Formula & Space group & Case & Functional & Result \\
\hline
AsGaAlSb3 & Imm2, orthorhombic & - & DFT (PBEsol) & density of states within about 0.2 eV of the Fermi level 0.251 states/eV per atom \\
BiSb & Fm-3m & - & DFT (PBEsol) & formation energy 0.0 eV/atom \\
SnGe3S2Se2 & Pm, monoclinic & +2.4% strain applied along the [010] axis & rev-vdW-DF2 & lattice constant a 4.246 Å; lattice constant b 3.966 Å; lattice constant c 11.05 Å; density 4.988 g/cm³; mean distance to the nearest neighbour 2.517 Å; shortest distance from Ge to its first shell of neighbours 2.401 Å \\
SnOS & P213 & - & SCAN & volume 16 Å³/atom \\